Calculated properties

Task: estimate the DFT (r2SCAN) result for ScPdAu$_{4}$ [C2/m, No. 12].
Answer: density of states N(E) averaged over approximately E$_{F}$ ± 0.2 eV 0.424 states/eV per atom

Task: estimate the DFT (r2SCAN) result for a (010)-oriented surface of HfTi$_{2}$N$_{2}$ [Immm, No. 71] (8.2 Å film).
Answer: density of states N(E) averaged over approximately E$_{F}$ ± 0.2 eV 0.508 states/eV per atom

Task: estimate the DFT (PBEsol) result for a Mn-on-Fe substitution in Sr$_{2}$FeAsO$_{6}$ [I4/m, No. 87] (1 in 4) (remark: not the ground state; doubtful: the moment doesn't fit the electron count, so bands are partly filled on this k-mesh).
Answer: calculated electronic gap between occupied and empty levels 0.000 eV

Task: estimate the DFT (r2SCAN) result for Ti$_{4}$TaNbP$_{2}$ [Amm2, No. 38].
Answer: heat of formation -0.9 eV per atom

Q: What does DFT (PBEsol) give for SnGeSi4N8 [Pm]?
A: The average volume per atom is 12 A^3/atom.

Task: estimate the r2SCAN+rVV10 result for a Mn-on-Ir substitution in Y$_{2}$IrSi$_{2}$ [C2/m, No. 12] (1 in 6).
Answer: density of states N(E) averaged over approximately E$_{F}$ ± 0.4 eV 0.564 states/eV per atom

Task: estimate the DFT (LDA) result for MnCaCl₄ [P2/m, No. 10] (remark: doubtful).
Answer: electron effective mass m* 1.92 m_e

Task: estimate the DFT (LDA) result for a (10-10) film of MgLaCu2 (about 8 Å thick, with Co for the outermost Cu).
Answer: total magnetic moment per atom 0.1 μB/atom

Task: estimate the hybrid DFT (HSE06) result for a (100)-oriented surface of ScAu$_{3}$ [Pmmn, No. 59] (7.2 Å film) (remark: doubtful: it includes the strain energy of another functional's geometry).
Answer: surface energy per unit area 1.1 J/m2

Task: estimate the AM05 result for a Hg-on-Al substitution in Fe$_{7}$Al$_{4}$Ge$_{6}$ [Im$\bar{3}$m, No. 229] (1 in 8).
Answer: density of states N(E) averaged over approximately E$_{F}$ ± 0.4 eV 0.635 states/eV per atom, electron spin polarization in an energy window around E$_{F}$ -61.67 %, total spin magnetic moment of the cell 17.79 Bohr magnetons and max. atomic spin moment m$_{s}$ 1.682 Bohr magnetons

Q: What does DFT (r2SCAN) give for a neutral Hf-on-Co antisite (site 4 of 4) in Mg3HfCo8 [P3m1] (36-atom cell, from the pure elements)?
A: The energy of formation is 1.3 eV.

Task: estimate the DFT (PBEsol) result for a (110)-oriented surface of Ga$_{2}$V$_{2}$O$_{7}$ [C2/m, No. 12] (9.7 Å film).
Answer: surface energy per unit area 0.8 J/m2

Task: estimate the r2SCAN+rVV10 result for a 2D sheet of Ge$_{6}$SnTe$_{8}$ [R$\bar{3}$, No. 148] (1 layer).
Answer: EA 5.0 eV

Q: What does BLYP+D3 give for a Zn-on-Ga substitution (next to 1 N) in Ga$_{3}$AlNP$_{3}$ [P3m1, No. 156] (1 in 12) (remark: doubtful: a missing or small moment may come from starting with too little spin, or none)?
A: The total spin magnetic moment of the cell is 0.000 Bohr magnetons and the max. atomic spin moment m$_{s}$ is 0.000 Bohr magnetons.

Q: What does DFT (r2SCAN) give for a Hf-on-W substitution in NbWCr$_{2}$ [P4/mmm, No. 123] (1 in 8)?
A: The substitution energy is 0.5 eV.

Q: What does r2SCAN+D3(BJ)-ATM give for a (010)-oriented surface of HgTl$_{2}$SnI$_{4}$ [C2/m, No. 12] (11.6 Å film)?
A: The surface energy per unit area is 0.2 J/m2.